Calculated properties

[LDA] ordered Sn0.5Si0.5O2 [#119]: elastic stiffness coefficient c13 = 154.3 GPa, elastic stiffness coefficient c33 = 299.3 GPa, elastic stiffness coefficient c44 = 65.87 GPa, Voigt-Reuss-Hill Poisson ratio ν_VRH = 0.339, speed of sound (longitudinal, polycrystalline) = 7.463 km s⁻¹, S-wave velocity of the polycrystalline material = 3.681 km s⁻¹